Calculated properties

Calculations on monoclinic MnNb5Ni2Ta4 [No. 12] with DFT-PBEsol yield an isotropic aggregate VP of 5.023 km s⁻¹, a polycrystalline shear wave velocity of 2.412 km s⁻¹ and an elastic-constant Debye temperature TD of 320.0 K. Calculations on YBiO2Se [Cmcm] with DFT-PBEsol yield an isotropic aggregate VP of 4.124 km s⁻¹, a polycrystalline shear wave velocity of 2.123 km s⁻¹ and an elastic-constant Debye temperature TD of 272.2 K.